{"formula": "unpassivated silicon (100) in the p(2×2) tilted-dimer structure", "case": "Cl atom (bonded to Ta; Cl-Ta 2.25 Å; one of 2 alike) of intact adsorbed TaCl5, adsorbate coverage of 0.85 per nm²", "xc": "PBEsol ΔSCF on r²SCAN+rVV10 geometries", "remark": "not checked against measurements; partly dissociated, with a bond stretched by over 18%; at best metastable, as a reacted form is lower; less sure, as electrons probably drifted into a level that the hole pulls down", "ΔE_b(Cl 2p3/2) relative to the Ta-bound Cl site in an isolated TaCl5 molecule (2.27 Å from its non-H neighbor) [eV]": -1.67}
{"formula": "ZnEt2 adsorbed on bare β-Ga2O3(010)", "case": "undissociated, 0.73 molecules/nm²", "xc": "ωB97M-V//r²SCAN+rVV10", "remark": "not checked against measurements; the surface is metastable, as it has a lower form; at best metastable, as a reacted form is lower in r2SCAN+rVV10", "E_ad (negative values indicate attraction to the surface) [eV]": -2.37}